[HISS] an O vacancy with added 2 H near the interface of amorphous HfO2 on amorphous InGaZn4O7, 2.7 Å into the amorphous InGaZn4O7 from interface 1 (remark: one site in one model; includes a wider rearrangement of the stack; a lower structure may be missing; the passivant doesn't stay bonded at the defect; not checked against measurements): passivation energy gain relative to 2 free H atoms (positive = bound), for the Fermi level at EV in a-InGaZn4O7 = 11.84 eV, energy released on binding 2 free H atoms, for EF at mid-gap of amorphous InGaZn4O7 = 8.45 eV, E_bind(2 H) referenced to free atoms, positive for binding, at EF = EC of a-InGaZn4O7 = 5.05 eV
[hybrid DFT (HSE06)] an O vacancy with added 2 H near the interface of amorphous Al2O3 on amorphous InGaZn4O7, 5.2 Å into the amorphous Al2O3 from interface 1 (remark: one site in one model; a nearby site is lower; a lower state of another sort isn't counted; includes a wider rearrangement of the stack; a lower structure may be missing; not checked against measurements): total detachment energy of 2 H to free atoms at unchanged charge state +2 = 4.46 eV, E_bind(2 H) referenced to free atoms, positive for binding, at EF = EC of a-InGaZn4O7 = 4.46 eV
[HISS] an O vacancy with added 2 H near the interface of amorphous HfO2 on amorphous In3GaZn2O8, 0.5 Å into the amorphous In3GaZn2O8 from interface 2 (remark: one site in one model; not checked against measurements): total detachment energy of 2 H to free atoms at unchanged charge state 0 = 4.81 eV
[DFT (r2SCAN)] complex of one oxygen vacancy and 2 hydrogen atoms near the a-HfO2/a-In2O3 interface, distance from interface 1 into the amorphous HfO2: 2.0 Å (remark: one site in one model; a lower structure may be missing; the passivant doesn't stay bonded at the defect; not checked against measurements): passivation energy gain relative to 2 free H atoms (positive = bound), for the Fermi level at EV in a-In2O3 = 9.59 eV, energy released on binding 2 free H atoms, for EF at mid-gap of amorphous In2O3 = 8.46 eV, E_bind(2 H) referenced to free atoms, positive for binding, at EF = EC of a-In2O3 = 7.34 eV
[hybrid DFT (HSE06)] complex of one oxygen vacancy and 2 hydrogen atoms near the a-Al2O3/a-SiO2 interface, distance from interface 1 into the amorphous Al2O3: 0.6 Å (remark: one site in one model; a lower structure may be missing; includes a wider rearrangement of the stack; not checked against measurements): total detachment energy of 2 H to free atoms at unchanged charge state +2 = 5.81 eV
[HISS] Ga vacancy decorated with 2 H near the a-Al2O3/a-InGa3Zn2O8 heterointerface, distance from interface 1 into the amorphous InGa3Zn2O8: 2.2 Å (remark: one site in one model; not checked against measurements): passivation energy gain relative to 2 free H atoms (positive = bound), for the Fermi level at EV in a-InGa3Zn2O8 = 10.85 eV
[HISS] an O vacancy with added 2 H near the interface of amorphous SiO2 on amorphous InGaZnO4 (model 2), 1.3 Å into the amorphous InGaZnO4 from interface 2 (remark: one site in one model; a lower structure may be missing; not checked against measurements): total detachment energy of 2 H to free atoms at unchanged charge state +2 = 5.73 eV
[DFT (r2SCAN)] complex of one oxygen vacancy and 2 hydrogen atoms near the a-HfO2/a-InGa3Zn2O8 interface, distance from interface 1 into the amorphous HfO2: 0.2 Å (remark: one site in one model; includes a wider rearrangement of the stack; a lower structure may be missing; the passivant doesn't stay bonded at the defect; not checked against measurements): passivation energy gain relative to 2 free H atoms (positive = bound), for the Fermi level at EV in a-InGa3Zn2O8 = 9.25 eV, energy released on binding 2 free H atoms, for EF at mid-gap of amorphous InGa3Zn2O8 = 7.54 eV, E_bind(2 H) referenced to free atoms, positive for binding, at EF = EC of a-InGa3Zn2O8 = 5.84 eV
[hybrid DFT (HSE06)] complex of one oxygen vacancy and 2 hydrogen atoms near the a-Al2O3/a-InGaZnO4 interface, distance from interface 2 into the amorphous Al2O3: 2.0 Å (remark: one site in one model; a lower structure may be missing; the passivant doesn't stay bonded at the defect; includes a wider rearrangement of the stack; an unsure charge correction; its depth differs with its charge; not checked against measurements): passivation energy gain relative to 2 free H atoms (positive = bound), for the Fermi level at EV in a-InGaZnO4 = 10.12 eV, energy released on binding 2 free H atoms, for EF at mid-gap of amorphous InGaZnO4 = 7.50 eV, E_bind(2 H) referenced to free atoms, positive for binding, at EF = EC of a-InGaZnO4 = 4.88 eV
[DFT (r2SCAN)] regular Si-Si bond with added 2 H near the interface of SiO2 on Si(001), distance from interface 2 into the amorphous SiO2: 0.2 Å (remark: one site in one model; not checked against measurements): total detachment energy of 2 H to free atoms at unchanged charge state 0 = 4.27 eV, binding energy (positive if bound) relative to 2 free H atoms (Fermi level at the VBM of Si) = 4.27 eV, binding energy (positive if bound) relative to 2 free H atoms (Fermi level at mid-gap of Si) = 4.27 eV, binding energy (positive if bound) relative to 2 free H atoms (Fermi level at the CBM of Si) = 4.27 eV
[HISS] complex of one oxygen vacancy and 2 hydrogen atoms near the a-HfO2/a-InGaZnO4 interface, distance from interface 1 into the amorphous HfO2: 0.0 Å (remark: one site in one model; includes a wider rearrangement of the stack; a lower structure may be missing; the passivant doesn't stay bonded at the defect; not checked against measurements): total detachment energy of 2 H to free atoms at unchanged charge state +2 = 4.31 eV
[HISS] an O vacancy with added 2 H near the interface of amorphous Al2O3 on amorphous In3GaZn2O8, 2.6 Å into the amorphous In3GaZn2O8 from interface 1 (remark: one site in one model; the passivant doesn't stay bonded at the defect; includes a wider rearrangement of the stack; not checked against measurements): E_bind(2 H) referenced to free atoms, positive for binding, at EF = EC of a-In3GaZn2O8 = 4.71 eV